Simulation summary

r²SCAN+rVV10 predicts that O-deficient, Fe-doped monoclinic HfO₂ (P21/c), 6.25% of cation sites holding Fe and 1.56% of O sites empty for charge neutrality (stress-free, one quasi-random Hf30Fe2O63 cell) has a mean Z* of Fe of 3.61 e, a mean Z* of Hf of 5.13 e and a mean Z* of O of -2.56 e.